Calculated properties

Sc3Ir2Zn [P4/mmm, No. 123]
functional: HSE06
remark: doubtful: it includes the strain energy of another functional's geometry
ΔEf: -0.97 eV atom⁻¹

VWN2 [P3m1, No. 156], substitutional Mn on the vanadium site (Mn_V) (site 3 of 3), on 1 of 12 sublattice sites
functional: r2SCAN
DOS within ~0.4 eV of EF: 0.414 states/eV per atom
spin polarization near the Fermi level: 1.05 %
total magnetization of the cell: 2.445 μB
maximum local spin moment: 3.388 μB

BiSbGe2O7 [C2, No. 5]
functional: r2SCAN
hole effective mass mh* harmonically averaged over directions: 1.439 m_e

W2S3Te, Nb substituting for W (next to 5 S and 1 Te) in a sheet, 1 in 12
functional: HSE06
computed max. energy gap near EF: 1.665 eV
computed HOMO-LUMO energy gap ΔEHL: 0.000 eV